We ran ωB97M-V/SMD//B3LYP-D4 on the fourth transition structure for aqueous hydrolysis of Ge-O in Ge(OH)3-OGe(OH)3, as a cluster model of GeO2 (6 further explicit waters, in pure water, associative path; at this point: Ge-O breaks) and found that its Ge-O WBO (bond to leaving group) is 0.20, its IAO charge on the central Ge atom is 1.74 e and its partial charge on the leaving oxygen from intrinsic atomic orbital analysis is -0.83 e.
We ran ωB97M-V/SMD//B3LYP-D4 on the first transition state in the aqueous cleavage of the Ge-O bond of Ge(OH)3-OSiH3 (a cluster model of SiGe's oxide) by HF2⁻ (no further explicit waters, etchant at 1 mol/L, associative path; at this point: Ge-F forms) and found that its Ge-O WBO (bond to leaving group) is 0.69, its IAO charge on the central Ge atom is 1.76 e, its partial charge on the leaving oxygen from intrinsic atomic orbital analysis is -0.99 e and its Wiberg bond index of the forming Ge–F bond is 0.15.
We ran ωB97M-V/SMD//B3LYP-D4 on aqueous-phase Ge(OH)-OGeOH (initial state, bond at the dash not yet attacked) and found that its Ge-O WBO (bond to leaving group) is 0.89, its IAO charge on the central Ge atom is 0.95 e, its partial charge on the leaving oxygen from intrinsic atomic orbital analysis is -0.91 e, its E_HOMO is -9.144 eV and its LUMO energy level (E_LUMO, potentially a diffuse state) is 0.166 eV.
When the second intermediate in the aqueous cleavage of the Ge-O bond of Ge(OH)3-OGe(OH)3 (a cluster model of GeO2) by HF2⁻ (6 further explicit waters, etchant at 1 mol/L, associative path; at this point: adduct) is calculated with ωB97M-V/SMD//B3LYP-D4, the Ge-O WBO (bond to leaving group) is 0.39, the IAO charge on the central Ge atom is 1.77 e, the partial charge on the leaving oxygen from intrinsic atomic orbital analysis is -0.81 e and the Ge–F Wiberg index for the newly created bond is 0.51.
When the first transition state in the aqueous cleavage of the Ge-O bond of Ge(GeH3)3-OH (a cluster model of germanium) by water (3 further explicit waters, in pure water, associative path; at this point: Ge-O forms and 2 H transfers) is calculated with ωB97M-V/SMD//B3LYP-D4, the Ge-O WBO (bond to leaving group) is 0.40, the IAO charge on the central Ge atom is 0.37 e, the partial charge on the leaving oxygen from intrinsic atomic orbital analysis is -0.72 e and the Wiberg bond index of the forming Ge–O bond is 0.23.
When the first transition state in the aqueous cleavage of the Ge-O bond of Ge(OH)F2-OSiH3 (a cluster model of SiGe's oxide) by F⁻ (3 further explicit waters, etchant at 1 mol/L, associative path; at this point: Ge-O forms) is calculated with ωB97M-V/SMD//B3LYP-D4, the Ge-O WBO (bond to leaving group) is 0.79, the IAO charge on the central Ge atom is 1.90 e and the partial charge on the leaving oxygen from intrinsic atomic orbital analysis is -0.97 e.
When the first transition state for cleavage of the Ge–O bond in the GeO2 cluster model Ge(OH)3-OGe(OH)3 by OH⁻ in aqueous solution (1 further explicit water, etchant at 1 mol/L, associative path; at this point: Ge-O forms and H transfer) is calculated with ωB97M-V/SMD//B3LYP-D4, the Ge-O WBO (bond to leaving group) is 0.69, the IAO charge on the central Ge atom is 1.71 e, the partial charge on the leaving oxygen from intrinsic atomic orbital analysis is -0.96 e and the Wiberg bond index of the forming Ge–O bond is 0.37.
We ran ωB97M-V/SMD//B3LYP-D4 on the fifth transition state in the aqueous cleavage of the Ge-O bond of Ge(OH)F2-OSiH3 (a cluster model of SiGe's oxide) by water (3 further explicit waters, in pure water, associative path; at this point: Ge-O breaks) and found that its Ge-O WBO (bond to leaving group) is 0.06, its IAO charge on the central Ge atom is 1.82 e and its partial charge on the leaving oxygen from intrinsic atomic orbital analysis is -0.91 e.
When the first activated complex in the rupture of the Ge-O bond of the SiGe model cluster GeH2(SiH3)-OH by H2O in aqueous medium (3 further explicit waters, in pure water, associative path; at this point: Ge-O forms and 2 H transfers) is calculated with ωB97M-V/SMD//B3LYP-D4, the Ge-O WBO (bond to leaving group) is 0.39, the IAO charge on the central Ge atom is 0.61 e, the partial charge on the leaving oxygen from intrinsic atomic orbital analysis is -0.72 e and the Wiberg bond index of the forming Ge–O bond is 0.29.
We ran ωB97M-V/SMD//B3LYP-D4 on the first transition state in the aqueous cleavage of the Ge-O bond of Ge(OH)F2-OSiH3 (a cluster model of SiGe's oxide) by HF2⁻ (3 further explicit waters, etchant at 1 mol/L, associative path; at this point: Ge-F forms and H transfer) and found that its Ge-O WBO (bond to leaving group) is 0.79, its IAO charge on the central Ge atom is 1.90 e and its partial charge on the leaving oxygen from intrinsic atomic orbital analysis is -0.97 e.
We ran ωB97M-V/SMD//B3LYP-D4 on the 3rd TS for Ge-O cleavage with OH⁻(aq) as the etching species and the Ge(OH)-OGeOH cluster standing in for GeO (3 further explicit waters, etchant at 1 mol/L, associative path; at this point: Ge-O breaks) and found that its Ge-O WBO (bond to leaving group) is 0.03, its IAO charge on the central Ge atom is 0.89 e and its partial charge on the leaving oxygen from intrinsic atomic orbital analysis is -0.90 e.